Compound	Functional	Remark	Standard deviation over sites of the transition level (+1/-1) [eV]
fluorine substituting for oxygen in amorphous InGaZnO₄ generated with a cooling rate of 270 K/ps	r2SCAN	a learned potential made the glass; not checked against measurements; some of its traps are shallow in r2SCAN, and may ionise in a larger cell	0.25